{"compound": "O3-NaScO2", "space_group": "#166", "method": "QSGW with the vertex", "vertex-corrected QSGW band gap [eV]": 7.45, "smallest direct gap in vertex-corrected quasiparticle self-consistent GW [eV]": 8.14}
{"compound": "LaDy3V4O16", "space_group": "#115", "method": "r²SCAN", "remark": "4f moments left out", "magnetic moment [μB per atom]": 0.0}
{"compound": "Cr3GaB4", "space_group": "#47", "method": "r²SCAN", "ΔHf [eV/atom]": -0.3}
{"compound": "2H-GaN drift region with a thickness of 40 µm and a doping level of 2 × 10¹⁵ cm⁻³", "method": "VASP (mBJ)", "V_(BR) [V]": 6160, "electron drift velocity at breakdown [10⁷ cm/s]": 0.989}
{"compound": "SrPdBi", "space_group": "#62", "method": "r²SCAN+rVV10", "magnetic moment [μB per atom]": 0.0}
{"compound": "Ti3As2S6", "space_group": "#166", "method": "r²SCAN+rVV10", "V/N [Å3/atom]": 20}
{"compound": "PtTi2Te4", "space_group": "#12", "method": "r²SCAN+rVV10", "site magnetic moment (max.) [Bohr magnetons]": 0.68, "saturation magnetisation μ_0M_s [T]": 0.00, "absolute value of the spin polarization at EF [%]": 0.0, "energy advantage of parallel spin alignment over the best alternative arrangement [meV per magnetic atom]": -6.2}
{"compound": "CH3|Ge4|H with 5×10¹² holes per cm²", "method": "VASP (PBE, rigid bands)", "Stark shift of the band gap [meV]": -17, "voltage on the gate [V]": 0.655, "capacitive equivalent oxide thickness (CET) [nm]": 1.82}
{"compound": "Br|Si5|H at +1.5% strain with 24×10¹² holes per cm²", "method": "Our DFT code (LDA, charged gate)", "Stark shift of the band gap [meV]": 20, "voltage on the gate [V]": -2.57, "capacitive equivalent oxide thickness (CET) [nm]": 1.37}
{"compound": "GaSb grown at 400 °C (anion share 0.5) with Zn at a doping level of 10^19.27 cm⁻³", "method": "Our DFT code (r²SCAN)", "log10 hole carrier concentration (cm-3)": 19.27, "base-10 logarithm of the equilibrium solubility in cm⁻³": 20.52, "chemical-potential supersaturation [eV]": -0.546}
{"compound": "Bi2Pt2O7 (bismuth platinate)", "space_group": "#227", "method": "r²SCAN", "ΔHf [eV/atom]": -1.0}
{"compound": "In2AsP with −1% applied strain", "method": "VASP (mBJ)", "log₁₀ Cn (direct Auger) [cm⁶/s]": -30.48, "log10 of the phononless hole Auger coefficient [cm⁶/s]": -28.98, "energy of the lowest X or L valley above the Γ valley [eV]": 0.804}
{"compound": "(31-2) AcAlSi surface", "space_group": "#12", "method": "r²SCAN", "E_surf [J/m^2]": 0.9}
{"compound": "MoC/1.8 nm HfO2/0.7 nm SiO2 gate stack (cap plane: 2 Al, O plane: 2 N)", "method": "Our DFT code (r²SCAN)", "threshold voltage Vth [V]": 0.181, "channel sheet charge density [10¹²/cm²]": 8.01, "effective WF [eV]": 4.39}
{"compound": "CaScAg2", "space_group": "#225", "method": "PBE", "ρ_calc [g/cm^3]": 5.53, "energy relative to competing phases [meV per atom]": 77, "cohesive energy (E_coh) [eV/atom]": 3.01, "N(EF) [per eV per atom]": 0.89}
{"compound": "BaHCl (barium hydride chloride)", "space_group": "#129", "method": "vdW-DF-cx", "magnetic moment [μB per atom]": 0.0}